DFT results

Within r2SCAN, hexagonal Nd2RhSi3 (neodymium rhodium silicide) (P6/mmm, No. 191) is found to have a phonon energy ħω below which 50% of the resistivity ρ(77 K) arises of 13 meV.
HgSb2 (P-3m1) was studied in PBEsol + SOC, where its phonon energy ħω below which 50% of the resistivity ρ(77 K) arises equals 6.1 meV.
hexagonal LaPdTl intermetallic (P-62m, No. 189) was studied in r2SCAN, where its phonon energy ħω below which 50% of the resistivity ρ(77 K) arises equals 8.3 meV.
tetragonal Ca2Pt4P3 (calcium platinum phosphide) (I-4m2, No. 119) was studied in PBEsol + SOC (remark: Its bands change steeply within kT of the Fermi level, as in a semimetal, so the values depend strongly on where the functional puts the bands' edges), where its phonon energy ħω below which 50% of the resistivity ρ(77 K) arises equals 2.5 meV.